Computed values

Within PBEsol, Mo self-diffusion along the Σ11 (113)[1-10] symmetric tilt grain boundary in bcc Mo (remark: the same calculation in r2SCAN missed its lab check) is found to have an E$_{m}$^vac along [1-10] for Mo of 1.15 eV, an E$_{m}$^vac along [33-2] for Mo of 1.15 eV, a Mo self-interstitial migration energy along [1-10] of 0.87 eV and a Mo self-interstitial migration energy along [33-2] of 1.08 eV.
Mo self-diffusion along the coincidence interface of Mo(110) with Ti-terminated TiN(111) (matched at 14:13 surface cells, rotated by 0.8°, TiN strained by 0.2% and -2.7%) was studied in RPBE (remark: the same calculation in r2SCAN missed its lab check; an idealized interface), where its E$_{m}$^vac along [-111] for Mo equals 0.90 eV, its E$_{m}$^vac along [1-12] for Mo equals 0.90 eV, its Mo self-interstitial migration energy along [-111] equals 0.31 eV and its Mo self-interstitial migration energy along [1-12] equals 0.31 eV.
Within RPBE+D4, Mo self-diffusion along the metastable form of the coincidence interface of Mo(110) with two sheets of graphene (matched at 16:22 surface cells, rotated by 6.2°, graphene strained by -0.1% and -2.6%) (remark: the same calculation in r2SCAN missed its lab check; an idealized interface; its dispersion energy is unsure; the clean interface may be only metastable) is found to have an E$_{m}$^vac along [-111] for Mo of 1.61 eV, an E$_{m}$^vac along [1-12] for Mo of 1.61 eV, a Mo self-interstitial migration energy along [-111] of 0.25 eV and a Mo self-interstitial migration energy along [1-12] of 0.25 eV.
Mo self-diffusion along the coincidence interface of Mo(110) with Ti(0001) (matched at 15:14 surface cells, rotated by 0.4°, Ti strained by 1.4% and -0.6%) was studied in PBEsol (remark: the same calculation in r2SCAN missed its lab check; an idealized interface; metastable, as the host can rebuild around the defect), where its E$_{m}$^vac along [-111] for Mo equals 1.27 eV and its E$_{m}$^vac along [1-12] for Mo equals 0.99 eV.